- Ni(EtCp)2 adsorbed on hydroxylated α-Al2O3(0001), with 15.3 bridging OH per nm², intact molecule, surface coverage 0.73 nm^-2: r2SCAN+rVV10 (remark: not checked against measurements) E_slab+ads − E_slab − E_ads,free -1.00 eV
- SiMe4 adsorbed on amorphous SiO2 with 4.1 OH per nm², coverage 0.69 per nm², intact: r2SCAN+rVV10 (remark: this method missed its lab check; one small patch, and a learned potential made the glass; the surface is metastable, as it has a lower form) E_slab+ads − E_slab − E_ads,free -0.63 eV
- Sn(NMe2)4 adsorbed on fluorinated monoclinic HfO2(-111), with 18.3 F per nm², intact molecule, surface coverage 0.76 nm^-2: RPBE-D3//r2SCAN+rVV10 (remark: not checked against measurements; the surface is metastable, as it has a lower form; a bond of the surface opens) E_slab+ads − E_slab − E_ads,free -2.69 eV
- GeH4 on a Si(100)-(2×1) slab whose dimer atoms each carry one Cl, intact molecule, surface coverage 0.85 nm^-2: rev-vdW-DF2//r2SCAN+rVV10 (remark: not checked against measurements) E_slab+ads − E_slab − E_ads,free -0.13 eV